Calculated properties

Crystal; Symmetry; System; Method; Remark; Result
AgBiNH; R3m; -; vdW-DF; -; electron effective mass m* 0.31 m₀
MgBr2; -; isolated sheet; DFT-PBEsol; -; "length of lattice vector a 3.814 Å; average nearest-neighbor distance ⟨d_NN⟩ 2.666 Å; distance between the outermost atomic planes 3.007 Å"
cubic MgPt2; No. 227; on the lattice of NaPt2; revPBE; doubtful; DOS near E_F (about ±0.2 eV) 0.701 states/eV per atom
In4Se3S; -; sheet, +1.6% biaxial strain in its plane; DFT-PBE; doubtful; EA 4.71 eV